{"compound": "Co2Pd3", "space_group": "R-3m", "method": "r2SCAN meta-GGA", "resistivity times mean free path along worst axis [×10⁻¹⁶ Ω m²]": 13.3, "spin polarisation of current [%]": 22}